{"formula": "a Ga vacancy near the interface of SiO2 on GaN(1-100)", "case": "1.5 Å into the GaN from interface 2, at a site bonded to 4 N", "xc": "TASK", "remark": "one site in one model; shallow levels aren't counted; the defect moves or rebonds away from this site", "stable defect charge at E_F − E_V = 0, with E_V that of GaN [e]": 3, "q (E_F at GaN CBM) [e]": -3}
{"formula": "Si dangling bond with N_3 back-bonding and an added H, near the Si₃N₄-on-GaN(11̄00) interface", "case": "distance from interface 1 into the amorphous Si₃N₄: 4.5 Å", "xc": "HISS", "remark": "one site in one model; shallow levels aren't counted; a lower structure may be missing", "stable defect charge at E_F − E_V = 0, with E_V that of GaN [e]": 2, "q (E_F at GaN CBM) [e]": 0.00}